First-principles data

formula	system	functional	remark	net growth per cycle (GPC) of Mo at 100 °C [atoms/nm²]
Mo thermal ALD on Mo(321) with MoO2Br2 as the precursor and N2H4 as the co-reactant	doses: 10 Pa for 2 s then 100 Pa for 10 s, with 5 s purges	a mean-field microkinetic model on r2SCAN+rVV10//rev-vdW-DF2 (worse than guessing on published processes)	this model missed its lab check; every site acts as a step edge in the model; saturation is unsure, as dense layers rebuild the surface; no growth of Mo, with solid MoN favoured; that may be false, as this functional puts deposition too far uphill	0.00